DFT results

triclinic Cs2SiO4H2 in P-1
functional: r²SCAN
distance to the next valence band: 0.02 eV

triclinic C40H28O2P2 in P-1
functional: r²SCAN+rVV10
distance to the next valence band: 0.78 eV

C13H12N2O4 in P21
functional: r²SCAN+rVV10
distance to the next valence band: 0.00 eV

half-Heusler TiPtGe in F-43m
functional: r²SCAN
distance to the next valence band: 0.00 eV

Rb4Mg3Cl10 in I4/mmm
functional: r²SCAN+rVV10
distance to the next valence band: 0.00 eV

Ge2Sb2Se5 in P-3m1
functional: r²SCAN+rVV10
distance to the next valence band: 0.60 eV

orthorhombic ZnCaF4 in Cmc2_1
functional: r²SCAN
distance to the next valence band: 0.00 eV

monoclinic TlKCO3 in C2/c
functional: r²SCAN
distance to the next valence band: 0.00 eV

La2LuSbO7 in Imma
functional: r²SCAN
distance to the next valence band: 0.32 eV

tetragonal PdZnF4 in I-4
functional: r²SCAN
distance to the next valence band: 1.04 eV

TlAgSrF6 in P42nm
functional: r²SCAN
distance to the next valence band: 0.00 eV

monoclinic BaTlAsS4 in P2_1/m
functional: r²SCAN+rVV10
distance to the next valence band: 0.00 eV

rhombohedral Mo3TiK2O12 in R-3m
functional: r²SCAN
distance to the next valence band: 0.01 eV

orthorhombic ordered Ga0.25Al0.75N in Pmn2_1
functional: r²SCAN
distance to the next valence band: 0.03 eV

tetragonal LuRa2O3Cl in P4/nmm
functional: r²SCAN
distance to the next valence band: 0.00 eV

trigonal Cr2TlRbO8 in P-3
functional: r²SCAN
distance to the next valence band: 0.00 eV

tetragonal niobium oxytrifluoride (NbOF3) in P-42_1m
functional: r²SCAN+rVV10
distance to the next valence band: 0.00 eV

monoclinic Pd3Zn2O8 in C2/m
functional: r²SCAN
distance to the next valence band: 0.11 eV

monoclinic FeAsTe in P2_1
functional: r²SCAN
distance to the next valence band: 0.08 eV

rhombohedral Pd2TlS3 in R-3m
functional: r²SCAN
distance to the next valence band: 0.36 eV

triclinic Mo4Na2O13 in P-1
functional: r²SCAN
distance to the next valence band: 0.00 eV

monoclinic Pd2CdNa2O6 in C2/m
functional: r²SCAN
distance to the next valence band: 0.16 eV

triclinic C10H6O2N2F6 in P-1
functional: r²SCAN+rVV10
distance to the next valence band: 0.86 eV

orthorhombic MgCuK2Cl5 in Cmc2_1
functional: r²SCAN+rVV10
distance to the next valence band: 0.00 eV

orthorhombic Sm2TlLiS4 in Cmcm
functional: r²SCAN+rVV10
distance to the next valence band: 0.00 eV

monoclinic ZnCa2PN in P2_1/m
functional: r²SCAN
distance to the next valence band: 0.58 eV

C16H12N4S2 in P-1
functional: r²SCAN+rVV10
distance to the next valence band: 0.00 eV

Y2S3 in P21/m
functional: r²SCAN
distance to the next valence band: 0.36 eV

FrBiO2 in C2/c
functional: r²SCAN+rVV10
distance to the next valence band: 0.51 eV

FrBa2Nb3O10 in P4/mmm
functional: r²SCAN
distance to the next valence band: 0.00 eV

orthorhombic AgBaP in Cmcm
functional: r²SCAN+rVV10
distance to the next valence band: 1.12 eV

Li3Sc3HfSe8 in R-3m
functional: r²SCAN
distance to the next valence band: 0.00 eV